At the PBE level, Sn7Si5 (space group P3m1) ((0001) biaxial strain, ε = -1%) shows an average DOS within approximately ±0.4 eV of the Fermi level of 0.143 states/eV per atom and an average of the two in-plane principal stresses (tension taken as positive) of -0.988 GPa.

According to PBEsol, Nb3AsP2 (space group Cm) (Cm ordered phase, 42% dissimilar pairs) has an average DOS within approximately ±0.4 eV of the Fermi level of 0.278 states/eV per atom and a total energy minus that of the Cm configuration in which 25% of pairs are unlike of 3.942 meV atom⁻¹.

At the LDA level, VNbN2 (space group P-6) shows an average DOS within approximately ±0.4 eV of the Fermi level of 0.184 states/eV per atom.

At the optB88-vdW level, Al2NbTi (space group Amm2) shows an average DOS within approximately ±0.4 eV of the Fermi level of 0.671 states/eV per atom.

At the LDA level, Zn4CuFe3 (space group Im-3m) (remark: not the ground state) shows an average DOS within approximately ±0.4 eV of the Fermi level of 1.159 states/eV per atom and a max. atomic spin moment ms of 2.244 μB.

According to SCAN, Mo3TiSe4Te4 (space group P3m1) ((0001) biaxial strain, ε = -1%) has an average DOS within approximately ±0.4 eV of the Fermi level of 0.295 states/eV per atom.

At the r2SCAN level, ZnLiC12 (space group P6/mmm) ((11-20) biaxial strain, ε = +1.6%) shows an average DOS within approximately ±0.4 eV of the Fermi level of 0.127 states/eV per atom.

According to PBE, ordered In1.5Ga1.5N2As (space group Cm) has an average DOS within approximately ±0.4 eV of the Fermi level of 0.087 states/eV per atom.

At the r2SCAN level, ordered Hf0.5Ti0.5MoSi4 (space group Pm) ((100) biaxial strain, ε = -1.6%) shows an average DOS within approximately ±0.4 eV of the Fermi level of 0.364 states/eV per atom, a ΔE vs. the undeformed cell of 5.792 meV atom⁻¹ and an average of the two in-plane principal stresses (tension taken as positive) of -3.837 GPa.

At the AM05 level, rocksalt VO ((110) biaxial strain, ε = +1.5%) shows an average DOS within approximately ±0.4 eV of the Fermi level of 0.749 states/eV per atom and a max. atomic spin moment ms of 1.656 μB.

At the PBEsol level, Hf2NbCr2C5 (space group R3m) (no spin) shows an average DOS within approximately ±0.4 eV of the Fermi level of 0.537 states/eV per atom.

According to SCAN, C7Si5 (space group P3m1) has an average DOS within approximately ±0.4 eV of the Fermi level of 0.169 states/eV per atom.

At the PBEsol level, NiLiP2O7 (space group C2) ((100) biaxial strain, ε = -0.8%) shows an average DOS within approximately ±0.4 eV of the Fermi level of 0.241 states/eV per atom, a spin polarisation near the Fermi level of 43.04 %, a max. atomic spin moment ms of 0.813 μB, a ΔE vs. the undeformed cell of 0.855 meV atom⁻¹ and an average of the two in-plane principal stresses (tension taken as positive) of -1.838 GPa.

At the PBE level, CoO (space group R-3m) shows an average DOS within approximately ±0.4 eV of the Fermi level of 0.861 states/eV per atom and a max. atomic spin moment ms of 2.340 μB. In the lab, CoO (NaCl type) shows an ordered moment of 3.8 μB (for Co, low temperature, type 2 structure, moment 11.5 deg from [001], neutron diffraction).

At the SCAN level, TaSiCSn (space group P3m1) shows an average DOS within approximately ±0.4 eV of the Fermi level of 0.666 states/eV per atom.

At the PBE level, HfMg14Li (space group Amm2) shows an average DOS within approximately ±0.4 eV of the Fermi level of 0.492 states/eV per atom.

According to PBEsol, GaIn6Sb7 (space group R3m) (remark: doubtful) has an average DOS within approximately ±0.4 eV of the Fermi level of 0.063 states/eV per atom.

At the LDA level, Co6LiP4 (space group P-6m2) shows an average DOS within approximately ±0.4 eV of the Fermi level of 0.547 states/eV per atom.

According to PBE, IrCo (space group P4/nmm) (P4/nmm ordered phase, 50% dissimilar pairs) has an average DOS within approximately ±0.4 eV of the Fermi level of 1.388 states/eV per atom, a spin polarisation near the Fermi level of -9.75 % and a max. atomic spin moment ms of 1.562 μB.

According to PBE, NbSiC2 (space group P3m1) (+1.5% [1-100] uniaxial strain, lateral dimensions fixed) has an average DOS within approximately ±0.4 eV of the Fermi level of 0.411 states/eV per atom.

At the PBE+SOC level, a two-dimensional (2D) nanosheet of CuO shows an average DOS within approximately ±0.4 eV of the Fermi level of 0.449 states/eV per atom.

According to PBE, NiSc3Si3 (space group C2/m) ((001) biaxial strain, ε = -3%) has an average DOS within approximately ±0.4 eV of the Fermi level of 0.583 states/eV per atom.

At the GFN1-xTB (tight binding) level, ordered NbW0.5Mo0.5S4 (space group P-6m2) (remark: doubtful: it relaxed to a cell whose proportions differ from the given one's by over 8%) shows an average DOS within approximately ±0.4 eV of the Fermi level of 0.484 states/eV per atom.

According to LDA, Al2Ga4N3As3 (space group P3m1) ((0001) biaxial strain, ε = -1%) has an average DOS within approximately ±0.4 eV of the Fermi level of 0.098 states/eV per atom, a ΔE vs. the undeformed cell of 1.962 meV atom⁻¹ and an average of the two in-plane principal stresses (tension taken as positive) of -1.903 GPa.

At the SCAN level, TiNbAlC (space group P-3m1) shows an average DOS within approximately ±0.4 eV of the Fermi level of 0.318 states/eV per atom.

At the PBE level, ScBSb2 (space group Amm2) shows an average DOS within approximately ±0.4 eV of the Fermi level of 0.508 states/eV per atom.

According to r2SCAN+rVV10, TiCrCN (space group Cm) has an average DOS within approximately ±0.4 eV of the Fermi level of 0.156 states/eV per atom and a max. atomic spin moment ms of 2.292 μB.

At the LDA level, ordered Si1.5Ge0.5C (space group Cm) shows an average DOS within approximately ±0.4 eV of the Fermi level of 0.132 states/eV per atom.

According to PW91, Hf3O8 (space group Cmmm) (remark: doubtful) has an average DOS within approximately ±0.4 eV of the Fermi level of 1.143 states/eV per atom.

According to r2SCAN, NiMn (space group P4/mmm) (remark: doubtful) has an average DOS within approximately ±0.4 eV of the Fermi level of 0.666 states/eV per atom.

At the PBEsol level, lacunar spinel GaMo4Se8 ((001) biaxial strain, ε = -0.8%) (remark: doubtful) shows an average DOS within approximately ±0.4 eV of the Fermi level of 0.378 states/eV per atom.

At the PBEsol level, HfNbO4 (space group I41md) shows an average DOS within approximately ±0.4 eV of the Fermi level of 0.510 states/eV per atom.